freestanding ZrO2 membrane with (001) faces and 6 cation layers, derived from the polar oIII polymorph (Pca2_1), 1×2 slab, polar c axis, OH⁻ and H⁺ adsorbed on the positive and negative faces respectively (2 each), 2 Al-for-Zr substitution and 1 O vacancy, counts per 53 Å² cell, dopants mid-slab / PBEsol on r2SCAN+rVV10 geometries (remark: not checked against measurements; the doped film is only metastable) / solution energy relative to corundum and monoclinic ZrO2 0.938 eV per Al